Simulation summary

PBEsol+DMFT gives NbGa11Se18 (P1) a largest lasting moment of a d shell in the paramagnet of 1.757 μB and a largest instantaneous moment of a d shell of 2.192 μB.
r2SCAN gives NaCuS (P6_3/mmc) a theoretical widest gap near the Fermi level of 0.754 eV and a theoretical gap between filled and empty levels of 0.754 eV.
r2SCAN-L gives a two-dimensional structure of TaWMoSe6 (Cm) (2 monolayers) a theoretical band gap of 0.0 eV.
MACE-MPA-0 (machine-learned potential) gives a (001) slab of PbCdOCl2 (P2_1/c) (8.9 Å thick layer) a surface energy of 0.4 J/m2.
v2-sregTM gives Ir3Ni7 (C2/m) a density of states within about 0.2 eV of the Fermi level of 1.697 states/eV per atom.
HISS predicts that a (10-10) slab of FeCoSi (P-62m) (15.2 Å thick layer) (remark: doubtful: it includes the strain energy of another functional's geometry) has a surface energy of 2.0 J/m2.
PBEsol predicts that InGaAl4P2As4 (C2/m) has an energy of formation of -0.2 eV/atom.
PBEsol gives Sb_Sc[0] (site 1 of 2) in a sheet of Sc2Bi2Sb2Te9 (simulation box of 30 atoms) (remark: doubtful) an electron affinity of 4.3 eV.
r2SCAN predicts that a (11-20) slab of Ir3Co (R-3m) (4.0 Å thick layer) has a density of states within about 0.2 eV of the Fermi level of 1.065 states/eV per atom, a spin polarisation near the Fermi level of -2.87 % and a largest spin moment on one atom of 2.145 μB.
r2SCAN+D3(BJ) gives Cu_Cd in Fr2CdTe2 (Ibam) (substituted fraction x = 1/6) a theoretical widest gap near the Fermi level of 1.515 eV and a theoretical gap between filled and empty levels of 0.232 eV.
r2SCAN predicts that AuHgS (C2/m) has a shortest distance between two atoms of 2.310 Å.
PBEsol predicts that a (110) slab of Sr2PtH6 (Cmce) (7.7 Å thick layer) has a surface energy of 0.7 J/m2.